Relaxed structures from a DFT study of AlH(CH3)2 adsorbed on Al-terminated RuAl(100) precovered with 14.9 Al per nm²

They can include metastable forms and reference structures, such as a clean host or a free molecule. Learned potentials proposed many of the starting structures, and made any amorphous part.

A slab (Al65C2H7Ru36), relaxed in rev-vdW-DF2 with the first 48 atoms held:
110
Lattice="10.7907 0 0 -4.1503 9.9606 0 0 0 30" pbc="T T F"
Al 0 0 6
Al 4.15 0.83 6
Al 8.3 1.66 6
Al 1.66 2.49 6
Al 5.81 3.32 6
Al -0.83 4.15 6
Al 3.32 4.98 6
Al 7.471 5.81 6
Al 0.83 6.64 6
Al 4.98 7.471 6
Al -1.66 8.3 6
Al 2.49 9.131 6
Ru 2.075 0.415 7.496
Ru 6.225 1.245 7.496
Ru -0.415 2.075 7.496
Ru 3.735 2.905 7.496
Ru 7.886 3.735 7.496
Ru 1.245 4.565 7.496
Ru 5.395 5.395 7.496
Ru -1.245 6.225 7.496
Ru 2.905 7.056 7.496
Ru 7.055 7.886 7.496
Ru 0.415 8.716 7.496
Ru 4.565 9.546 7.496
Al 0 0 8.993
Al 4.15 0.83 8.993
Al 8.3 1.66 8.993
Al 1.66 2.49 8.993
Al 5.81 3.32 8.993
Al -0.83 4.15 8.993
Al 3.32 4.98 8.993
Al 7.471 5.81 8.993
Al 0.83 6.64 8.993
Al 4.98 7.471 8.993
Al -1.66 8.3 8.993
Al 2.49 9.131 8.993
Ru 2.075 0.415 10.489
Ru 6.225 1.245 10.489
Ru -0.415 2.075 10.489
Ru 3.735 2.905 10.489
Ru 7.886 3.735 10.489
Ru 1.245 4.565 10.489
Ru 5.395 5.395 10.489
Ru -1.245 6.225 10.489
Ru 2.905 7.056 10.489
Ru 7.055 7.886 10.489
Ru 0.415 8.716 10.489
Ru 4.565 9.546 10.489
Al 5.777 3.34 11.949
Al 7.442 5.83 11.947
Al 0.861 6.617 11.949
Al 2.519 9.111 11.946
Al 0.003 0.005 12.004
Al 4.111 0.857 11.956
Al 8.343 1.635 11.956
Al 1.657 2.486 12.007
Al -0.791 4.124 11.957
Al 3.318 4.977 11.992
Al 4.983 7.473 11.991
Al -1.7 8.329 11.956
Ru 6.231 1.245 13.416
Ru 7.897 3.725 13.408
Ru -1.246 6.229 13.417
Ru 0.402 8.723 13.406
Ru 2.065 0.42 13.62
Ru -0.407 2.068 13.619
Ru 3.732 2.909 13.584
Ru 1.249 4.563 13.584
Ru 5.396 5.4 13.553
Ru 2.91 7.058 13.552
Ru 7.051 7.884 13.577
Ru 4.565 9.54 13.571
Al 5.89 3.284 14.742
Al 7.536 5.748 14.745
Al 0.768 6.702 14.742
Al 2.409 9.166 14.744
Al 4.227 0.788 14.765
Al 8.234 1.696 14.785
Al -0.898 4.203 14.77
Al -1.598 8.252 14.781
Al 1.671 2.509 14.938
Al 3.332 4.998 14.897
Al 4.974 7.464 14.915
Al 6.619 9.935 14.911
Al 2.284 0.318 16.637
Al 3.976 2.814 16.592
Al 1.064 4.761 16.603
Al 5.598 5.257 16.565
Al 2.698 7.191 16.57
Al -0.599 2.236 16.66
Al 7.26 7.628 16.66
Al 4.242 9.637 16.669
Al 6.208 1.259 16.765
Al 7.895 3.729 16.79
Al -1.228 6.219 16.763
Al 0.401 8.728 16.79
Al 6.559 9.842 17.937
Al 3.36 5.035 18.037
Al 4.937 7.402 18.047
Al 1.756 2.644 18.068
H 0.106 0.047 19.585
H -0.999 9.456 19.943
Al 1.266 1.251 20.267
C 2.795 0.114 20.783
H -0.818 2.606 21.003
H 3.646 0.73 21.117
C 0.071 2.205 21.513
H -1.622 9.398 21.611
H 0.596 3.053 21.98
H -0.271 1.539 22.321

A slab (Al65C2H7Ru36), relaxed in rev-vdW-DF2 with the first 48 atoms held:
110
Lattice="10.7907 0 0 -4.1503 9.9606 0 0 0 30" pbc="T T F"
Al 0 0 6
Al 4.15 0.83 6
Al 8.3 1.66 6
Al 1.66 2.49 6
Al 5.81 3.32 6
Al -0.83 4.15 6
Al 3.32 4.98 6
Al 7.471 5.81 6
Al 0.83 6.64 6
Al 4.98 7.471 6
Al -1.66 8.3 6
Al 2.49 9.131 6
Ru 2.075 0.415 7.496
Ru 6.225 1.245 7.496
Ru -0.415 2.075 7.496
Ru 3.735 2.905 7.496
Ru 7.886 3.735 7.496
Ru 1.245 4.565 7.496
Ru 5.395 5.395 7.496
Ru -1.245 6.225 7.496
Ru 2.905 7.056 7.496
Ru 7.055 7.886 7.496
Ru 0.415 8.716 7.496
Ru 4.565 9.546 7.496
Al 0 0 8.993
Al 4.15 0.83 8.993
Al 8.3 1.66 8.993
Al 1.66 2.49 8.993
Al 5.81 3.32 8.993
Al -0.83 4.15 8.993
Al 3.32 4.98 8.993
Al 7.471 5.81 8.993
Al 0.83 6.64 8.993
Al 4.98 7.471 8.993
Al -1.66 8.3 8.993
Al 2.49 9.131 8.993
Ru 2.075 0.415 10.489
Ru 6.225 1.245 10.489
Ru -0.415 2.075 10.489
Ru 3.735 2.905 10.489
Ru 7.886 3.735 10.489
Ru 1.245 4.565 10.489
Ru 5.395 5.395 10.489
Ru -1.245 6.225 10.489
Ru 2.905 7.056 10.489
Ru 7.055 7.886 10.489
Ru 0.415 8.716 10.489
Ru 4.565 9.546 10.489
Al 4.12 0.853 11.948
Al 8.329 1.64 11.946
Al -0.796 4.131 11.948
Al -1.69 8.319 11.947
Al 1.662 2.494 11.992
Al 5.77 3.346 11.956
Al 3.323 4.985 12.007
Al 7.429 5.836 11.956
Al 0.869 6.614 11.957
Al 4.977 7.466 12.004
Al 2.53 9.101 11.956
Al 6.639 9.957 11.992
Ru 6.228 1.24 13.416
Ru 7.874 3.745 13.406
Ru -1.249 6.225 13.417
Ru 0.429 8.709 13.407
Ru 2.071 0.412 13.552
Ru -0.415 2.07 13.552
Ru 3.731 2.907 13.584
Ru 1.249 4.562 13.585
Ru 5.387 5.403 13.62
Ru 2.915 7.05 13.619
Ru 7.055 7.89 13.577
Ru 4.57 9.548 13.572
Al 4.214 0.77 14.742
Al 8.236 1.722 14.745
Al -0.911 4.184 14.742
Al -1.578 8.264 14.744
Al 5.879 3.266 14.765
Al 7.539 5.771 14.782
Al 0.755 6.683 14.769
Al 2.431 9.178 14.784
Al 0.004 0.009 14.914
Al 1.648 2.473 14.897
Al 3.308 4.963 14.938
Al 4.996 7.499 14.911
Al 2.281 0.281 16.565
Al -0.62 2.214 16.569
Al 3.913 2.717 16.592
Al 0.995 4.657 16.601
Al 5.567 5.239 16.639
Al 2.686 7.163 16.659
Al 7.372 7.796 16.66
Al 4.357 9.808 16.668
Al 6.206 1.255 16.765
Al 7.87 3.743 16.792
Al -1.232 6.212 16.763
Al 0.425 8.709 16.791
Al 5.059 7.59 17.936
Al 0.046 0.067 18.047
Al 1.625 2.433 18.037
Al 3.216 4.832 18.066
H 4.975 7.36 19.585
H 6.607 4.745 20.016
Al 4.271 5.846 20.273
C 5.885 4.861 20.841
H 2.214 7.281 20.923
H 5.624 3.85 21.191
C 2.905 6.618 21.467
H 6.398 5.378 21.669
H 2.302 5.822 21.932
H 3.37 7.202 22.277

A slab (Al65C2H7Ru36), relaxed in rev-vdW-DF2 with the first 48 atoms held:
110
Lattice="10.7907 0 0 -4.1503 9.9606 0 0 0 30" pbc="T T F"
Al 0 0 6
Al 4.15 0.83 6
Al 8.3 1.66 6
Al 1.66 2.49 6
Al 5.81 3.32 6
Al -0.83 4.15 6
Al 3.32 4.98 6
Al 7.471 5.81 6
Al 0.83 6.64 6
Al 4.98 7.471 6
Al -1.66 8.3 6
Al 2.49 9.131 6
Ru 2.075 0.415 7.496
Ru 6.225 1.245 7.496
Ru -0.415 2.075 7.496
Ru 3.735 2.905 7.496
Ru 7.886 3.735 7.496
Ru 1.245 4.565 7.496
Ru 5.395 5.395 7.496
Ru -1.245 6.225 7.496
Ru 2.905 7.056 7.496
Ru 7.055 7.886 7.496
Ru 0.415 8.716 7.496
Ru 4.565 9.546 7.496
Al 0 0 8.993
Al 4.15 0.83 8.993
Al 8.3 1.66 8.993
Al 1.66 2.49 8.993
Al 5.81 3.32 8.993
Al -0.83 4.15 8.993
Al 3.32 4.98 8.993
Al 7.471 5.81 8.993
Al 0.83 6.64 8.993
Al 4.98 7.471 8.993
Al -1.66 8.3 8.993
Al 2.49 9.131 8.993
Ru 2.075 0.415 10.489
Ru 6.225 1.245 10.489
Ru -0.415 2.075 10.489
Ru 3.735 2.905 10.489
Ru 7.886 3.735 10.489
Ru 1.245 4.565 10.489
Ru 5.395 5.395 10.489
Ru -1.245 6.225 10.489
Ru 2.905 7.056 10.489
Ru 7.055 7.886 10.489
Ru 0.415 8.716 10.489
Ru 4.565 9.546 10.489
Al 5.781 3.339 11.947
Al 7.44 5.834 11.948
Al 0.859 6.62 11.947
Al 2.524 9.111 11.949
Al 0.003 0.005 12.007
Al 4.109 0.856 11.956
Al 8.34 1.633 11.957
Al 1.657 2.485 12.004
Al -0.79 4.121 11.956
Al 3.318 4.977 11.992
Al 4.983 7.474 11.992
Al -1.7 8.326 11.956
Ru 6.221 1.244 13.417
Ru 7.899 3.729 13.407
Ru -1.243 6.22 13.416
Ru 0.403 8.725 13.406
Ru 2.066 0.423 13.62
Ru -0.406 2.07 13.619
Ru 3.735 2.91 13.576
Ru 1.249 4.568 13.573
Ru 5.391 5.393 13.552
Ru 2.905 7.05 13.552
Ru 7.051 7.888 13.584
Ru 4.569 9.543 13.585
Al 5.893 3.284 14.744
Al 7.534 5.751 14.742
Al 0.766 6.703 14.745
Al 2.409 9.165 14.742
Al 4.218 0.791 14.782
Al 8.225 1.703 14.769
Al -0.89 4.198 14.784
Al -1.591 8.246 14.765
Al 1.676 2.518 14.912
Al 3.325 4.989 14.914
Al 4.968 7.453 14.897
Al 6.628 9.943 14.938
Al 2.248 0.258 16.642
Al 5.601 5.261 16.566
Al 2.701 7.194 16.568
Al 7.234 7.697 16.593
Al 4.315 9.637 16.6
Al -0.634 2.181 16.657
Al 4.052 2.815 16.661
Al 1.038 4.828 16.666
Al 6.238 1.232 16.763
Al 7.896 3.729 16.792
Al -1.264 6.235 16.764
Al 0.4 8.723 16.794
Al 1.737 2.61 17.935
Al 3.366 5.047 18.048
Al 4.944 7.414 18.036
Al 6.535 9.811 18.066
H 1.643 2.387 19.584
H -0.921 9.715 20.086
Al 0.906 0.893 20.28
H 9.635 2.35 20.863
C -1.649 9.868 20.898
H -1.929 8.873 21.28
C -0.479 1.694 21.433
H 3.011 0.446 21.713
H 9.696 0.91 21.901
H -0.026 2.292 22.241

A slab (Al65C2H7Ru36), relaxed in rev-vdW-DF2 with the first 48 atoms held:
110
Lattice="10.7907 0 0 -4.1503 9.9606 0 0 0 30" pbc="T T F"
Al 0 0 6
Al 4.15 0.83 6
Al 8.3 1.66 6
Al 1.66 2.49 6
Al 5.81 3.32 6
Al -0.83 4.15 6
Al 3.32 4.98 6
Al 7.471 5.81 6
Al 0.83 6.64 6
Al 4.98 7.471 6
Al -1.66 8.3 6
Al 2.49 9.131 6
Ru 2.075 0.415 7.496
Ru 6.225 1.245 7.496
Ru -0.415 2.075 7.496
Ru 3.735 2.905 7.496
Ru 7.886 3.735 7.496
Ru 1.245 4.565 7.496
Ru 5.395 5.395 7.496
Ru -1.245 6.225 7.496
Ru 2.905 7.056 7.496
Ru 7.055 7.886 7.496
Ru 0.415 8.716 7.496
Ru 4.565 9.546 7.496
Al 0 0 8.993
Al 4.15 0.83 8.993
Al 8.3 1.66 8.993
Al 1.66 2.49 8.993
Al 5.81 3.32 8.993
Al -0.83 4.15 8.993
Al 3.32 4.98 8.993
Al 7.471 5.81 8.993
Al 0.83 6.64 8.993
Al 4.98 7.471 8.993
Al -1.66 8.3 8.993
Al 2.49 9.131 8.993
Ru 2.075 0.415 10.489
Ru 6.225 1.245 10.489
Ru -0.415 2.075 10.489
Ru 3.735 2.905 10.489
Ru 7.886 3.735 10.489
Ru 1.245 4.565 10.489
Ru 5.395 5.395 10.489
Ru -1.245 6.225 10.489
Ru 2.905 7.056 10.489
Ru 7.055 7.886 10.489
Ru 0.415 8.716 10.489
Ru 4.565 9.546 10.489
Al 5.777 3.34 11.949
Al 7.441 5.83 11.946
Al 0.861 6.617 11.949
Al 2.52 9.112 11.947
Al 0.003 0.005 12.004
Al 4.111 0.857 11.957
Al 8.342 1.634 11.956
Al 1.657 2.486 12.007
Al -0.79 4.124 11.956
Al 3.318 4.977 11.992
Al 4.982 7.474 11.992
Al -1.699 8.33 11.956
Ru 6.23 1.246 13.417
Ru 7.897 3.726 13.406
Ru -1.247 6.231 13.416
Ru 0.401 8.722 13.408
Ru 2.066 0.42 13.619
Ru -0.406 2.067 13.62
Ru 3.732 2.908 13.585
Ru 1.249 4.563 13.584
Ru 5.396 5.401 13.552
Ru 2.91 7.058 13.553
Ru 7.051 7.883 13.572
Ru 4.566 9.541 13.577
Al 5.891 3.286 14.742
Al 7.535 5.749 14.744
Al 0.766 6.7 14.742
Al 2.408 9.167 14.745
Al 4.226 0.787 14.77
Al 8.232 1.699 14.782
Al -0.899 4.205 14.765
Al -1.601 8.252 14.785
Al 1.673 2.507 14.938
Al 3.332 4.998 14.897
Al 4.976 7.462 14.915
Al 6.625 9.932 14.912
Al -0.586 2.231 16.64
Al 3.986 2.814 16.602
Al 1.068 4.753 16.593
Al 5.6 5.257 16.569
Al 2.7 7.19 16.565
Al 2.295 0.308 16.659
Al 7.264 7.622 16.668
Al 4.249 9.636 16.66
Al 6.213 1.258 16.763
Al 7.902 3.727 16.792
Al -1.225 6.215 16.765
Al 0.405 8.722 16.791
Al 6.563 9.84 17.937
Al 3.356 5.037 18.037
Al 4.934 7.404 18.047
Al 1.766 2.638 18.067
H 0.01 0.109 19.585
H 9.159 2.724 19.997
Al 0.704 1.628 20.273
C -0.917 2.608 20.828
H 2.762 0.203 20.947
H -0.661 3.619 21.183
C 2.063 0.864 21.482
H 9.355 2.088 21.65
H 2.658 1.663 21.951
H 1.592 0.28 22.289

A slab (Al65C2H7Ru36), relaxed in rev-vdW-DF2 with the first 48 atoms held:
110
Lattice="10.7907 0 0 -4.1503 9.9606 0 0 0 30" pbc="T T F"
Al 0 0 6
Al 4.15 0.83 6
Al 8.3 1.66 6
Al 1.66 2.49 6
Al 5.81 3.32 6
Al -0.83 4.15 6
Al 3.32 4.98 6
Al 7.471 5.81 6
Al 0.83 6.64 6
Al 4.98 7.471 6
Al -1.66 8.3 6
Al 2.49 9.131 6
Ru 2.075 0.415 7.496
Ru 6.225 1.245 7.496
Ru -0.415 2.075 7.496
Ru 3.735 2.905 7.496
Ru 7.886 3.735 7.496
Ru 1.245 4.565 7.496
Ru 5.395 5.395 7.496
Ru -1.245 6.225 7.496
Ru 2.905 7.056 7.496
Ru 7.055 7.886 7.496
Ru 0.415 8.716 7.496
Ru 4.565 9.546 7.496
Al 0 0 8.993
Al 4.15 0.83 8.993
Al 8.3 1.66 8.993
Al 1.66 2.49 8.993
Al 5.81 3.32 8.993
Al -0.83 4.15 8.993
Al 3.32 4.98 8.993
Al 7.471 5.81 8.993
Al 0.83 6.64 8.993
Al 4.98 7.471 8.993
Al -1.66 8.3 8.993
Al 2.49 9.131 8.993
Ru 2.075 0.415 10.489
Ru 6.225 1.245 10.489
Ru -0.415 2.075 10.489
Ru 3.735 2.905 10.489
Ru 7.886 3.735 10.489
Ru 1.245 4.565 10.489
Ru 5.395 5.395 10.489
Ru -1.245 6.225 10.489
Ru 2.905 7.056 10.489
Ru 7.055 7.886 10.489
Ru 0.415 8.716 10.489
Ru 4.565 9.546 10.489
Al 5.784 3.341 11.939
Al 7.442 5.826 11.938
Al 0.86 6.626 11.946
Al 2.517 9.108 11.948
Al 0.002 0.009 12.008
Al 4.107 0.85 11.955
Al 8.346 1.631 11.959
Al 1.652 2.483 12.006
Al -0.788 4.119 11.958
Al 3.318 4.982 11.985
Al 4.977 7.475 11.988
Al -1.695 8.333 11.955
Ru 6.222 1.245 13.412
Ru 7.902 3.723 13.403
Ru -1.246 6.23 13.412
Ru 0.39 8.73 13.424
Ru 3.74 2.91 13.543
Ru 7.054 7.878 13.541
Ru 2.059 0.426 13.641
Ru 1.252 4.569 13.564
Ru 5.392 5.397 13.555
Ru 2.907 7.054 13.563
Ru 4.567 9.541 13.585
Ru -0.397 2.063 13.665
Al 5.89 3.283 14.729
Al 7.536 5.746 14.723
Al 0.761 6.701 14.736
Al 2.4 9.169 14.735
Al 4.216 0.811 14.786
Al 8.216 1.699 14.775
Al -0.89 4.217 14.77
Al -1.62 8.249 14.791
Al 1.719 2.538 14.93
Al 3.333 4.979 14.895
Al 4.989 7.456 14.897
Al 6.629 9.886 14.934
Al 2.704 7.189 16.547
Al -0.559 2.192 16.571
Al 1.094 4.794 16.578
Al 5.606 5.252 16.557
Al 4.279 9.598 16.569
Al 2.279 0.284 16.71
Al 4.099 2.838 16.667
Al 7.278 7.531 16.672
Al 6.254 1.234 16.768
Al 7.911 3.724 16.759
Al -1.204 6.192 16.77
Al 0.406 8.722 16.78
Al 1.814 2.669 17.927
Al 6.526 9.695 17.886
Al 3.368 5.06 18.047
Al 4.929 7.396 18.048
Al -0.454 2.114 19.203
H 10.496 0.379 19.468
H 2.56 2.328 20.015
C 1.474 2.525 20.085
H 8.008 2.469 20.205
H 8.987 3.94 20.384
C 9.014 2.841 20.452
H 1.362 3.523 20.533
H 1.149 1.759 20.814
H 9.24 2.564 21.494
